Computed values

Formula  Symmetry  System  Functional  Remark  Result
zircon (ZrSiO4)  -  Vac_Si-P_Si complex, most stable geometry for each charge state  HSE06  the supercell may bias an open shell's anisotropy; not checked against measurements  ΔE^f (q = 0, hydrostatic, ΔV/V0 = -1.5%) 90 meV; ΔE^f (q = 0, hydrostatic, ΔV/V0 = +1.5%) -122 meV; formation enthalpy change of the defect in charge state 0 with -2% equibiaxial strain in the (001) plane 168 meV; formation enthalpy change of the defect in charge state 0 with +2% equibiaxial strain in the (001) plane -337 meV; change in defect formation energy at -1% strain under uniaxial stress along [100] for charge state 0, most favorable orientation -4 meV; change in defect formation energy at +1% strain under uniaxial stress along [100] for charge state 0, most favorable orientation -128 meV
unpassivated germanium (100) in the p(2×2) tilted-dimer structure  -  surface Ge atom (bonded to 3 Ge, and to N of the adsorbate; 0.5 Å below the adsorbate-free surface's top heavy atom; one of 2 alike) beside the adsorbed product of the step Hf(NMe2)3* → Hf(NMe2)2* + NMe2* (earlier: Hf(NMe2)4 dissociates at its bond to NMe2), coverage 0.78 × 10¹⁴ cm⁻²  r2SCAN on r2SCAN+rVV10 geometries  the product may have lower forms  initial-state Bader charge of Ge (no core hole) 0.52 e; Bader charge on core-ionised Ge, counting the hole's positive charge 0.27 e
cubic silicon  Fd-3m  interstitial Al at the perfect 60° dislocation, Burgers vector 1/2⟨110⟩, line along ⟨110⟩, glide plane (111), core structure: glide set, with a 5/7 ring and its core atoms paired along the line, one defect per 15.4 Å of line  r²SCAN  this method missed its lab check; the clean dislocation would itself be charged  binding energy to the dislocation in charge state +1 (positive = attractive) 1.38 eV
single-atom V on monolayer h-BN  -  -  r2SCAN+rVV10  this method missed its lab check on metal adatoms  energy of adsorption from the free atom (negative for stable adsorption) -0.665 eV